1. BiAg3Se4 (Pmn21), Cl on the Se site (site 1 of 3), 1 of 16 replaced: r2SCAN meta-GGA substitution energy E_sub -1.39 eV
2. PbSi3 (P-4m2), Al substituting for Pb, 1 in 8: GGA-PBEsol substitution energy E_sub -0.56 eV
3. Sn4ZrS10, Cl on the S site (site 2 of 5) in a sheet, 1 of 20 replaced: SevenNet-l3i5 (machine-learned potential) substitution energy E_sub -1.02 eV
4. ramsdellite-type TiO2, Pt on the Ti site, 1 of 8 replaced: DFT-LDA (remark: doubtful: it includes the strain energy of another functional's geometry) substitution energy E_sub 8.22 eV
5. YAlO3 (Pnma), Sn substituting for Y, 1 in 8: r2SCAN meta-GGA substitution energy E_sub 7.60 eV
6. CuPd2Sc (P4/mmm), Zn on the Pd site, 1 of 16 replaced: GGA-PBEsol substitution energy E_sub 1.97 eV
7. Zr2HfSc (P4/mmm), Ta on the Hf site, 1 of 8 replaced: GGA-PBEsol substitution energy E_sub 0.51 eV
8. TiS3 (P21/m), La substituting for Ti, 1 in 8: SevenNet-l3i5+D3(BJ) (machine-learned potential) substitution energy E_sub -0.61 eV